compound, space group, system, functional, substitution energy [eV]
V9Se8, "P1, #1", "S(Se) (site 2 of 8), 1/16 substitution", PET-MAD-S 1.6 (machine-learned potential), -0.38